Calculated properties

Formula; Symmetry; System; Functional; Result
Mg4RhIrGe2; P-6m2; (10-11) facet, outermost layer Mg, subsurface Mg, MgGe and Ir; r²SCAN; work function 3.38 eV
monoclinic LaTaO4; P2_1/c; H interstitial; r2SCAN with HSE06 band edges; "(+/-) thermodynamic transition level above the valence band edge 4.11 eV; (+/-) thermodynamic transition level below the conduction band edge 0.92 eV"
V3.75Cr1.25Si3; I4/mcm; randomly substituted solid solution; r²SCAN; "ΔH_mix 0.1 meV per atom; regular solution parameter Ω 0.001 eV per shared site; calculated density 5.55 g/cm^3; deviation from Vegard's law, (V − V_Vegard)/V_Vegard 0.5 %"
SrMo2O5(SeO3)2; P-1; -; r2SCAN+rVV10; "energy cost of exfoliation per unit area (ΔE_exf) 21.4 meV/Å²; energy cost per atom of exfoliating a layer 48 meV per atom; depth of the monolayer valence band maximum below the vacuum level 7.78 eV; electron affinity of an isolated layer 4.55 eV"